Computed values

| compound | method | remark | result |
|---|---|---|---|
| Immm Sr2PdO3(001) on I-42d CuGaSe2(110) | r²SCAN+rVV10 | - | W_sep 0.599 J/m²; shortest nearest-neighbour distance across the interface 1.84 Å; dipole-induced potential shift at the interface -1.86 eV |
| film of Ta4AlC3 (0001) [P63/mmc] on Lu2Si2O7 (110) [C2/m] | r²SCAN+rVV10 | this method failed a lab check: work of separation | W_sep 1.62 J/m² |
| film of TiO2 (100) [P42/mnm] on MgTe2O5 (010) [Pbcn], fit 2 | r²SCAN+rVV10 | - | W_sep 0.448 J/m²; shortest nearest-neighbour distance across the interface 1.99 Å; dipole-induced potential shift at the interface 0.572 eV |
| film of HfO2 (001) [Pbca] on Al2O3 (01-12) [R-3c] | r²SCAN+rVV10 | - | W_sep 3.03 J/m²; shortest nearest-neighbour distance across the interface 1.78 Å; dipole-induced potential shift at the interface 1.12 eV |
| film of LaSF (001) [P4/nmm] on GaAs (100) [F-43m] | r²SCAN+rVV10 | - | W_sep 0.944 J/m²; shortest nearest-neighbour distance across the interface 2.62 Å; dipole-induced potential shift at the interface -0.278 eV |
| film of Ba2SnO4 (001) [I4/mmm] on GaAs (110) [F-43m], fit 2 | r²SCAN+rVV10 | - | W_sep 0.496 J/m²; shortest nearest-neighbour distance across the interface 1.83 Å; dipole-induced potential shift at the interface -2.90 eV |
| film of ZrO2 (001) [P42/nmc] on AlAs (100) [F-43m] | r²SCAN+rVV10 | - | W_sep 1.48 J/m²; shortest nearest-neighbour distance across the interface 1.78 Å; dipole-induced potential shift at the interface -1.59 eV |
| P63/mmc Sr(0001) on P63/mmc SrCuAs(11-20) | r²SCAN+rVV10 | this method failed a lab check: work of separation | W_sep 1.34 J/m² |